formula; system; functional; remark; result
amorphous Si3N4, surface groups: 4.3 NH2/nm² + 4.3 NH/nm²; "reaction BuNH2 → C4H10N* + H* (by N-H scission, opening one of the surface's Si-N bonds; BuNH2 = butylamine), in-plane cell area 1.16 nm²"; r²SCAN+rVV10; "one patch of a glass that a learned potential made; the slab has a lower form"; "Bader charge on the reacting Si atom in the transition state 3.13 e; Bader charge on the reacting H atom in the transition state 0.51 e"
α-cristobalite SiO2(101) with 4.9 single silanols per nm²; etch step (*O)3SiH + HF(g) + H2O(g) → (*O)3SiF + H2(g) + H2O(g) (HF replacing H, with H2O as the proton's relay), 1.63 nm² cell; r²SCAN+rVV10; charges from the smooth valence density; "Bader charge on the reacting Si in the TS 3.17 e; Bader charge on the reacting F in the TS -0.86 e; Bader charge on the reacting O in the TS -1.29 e"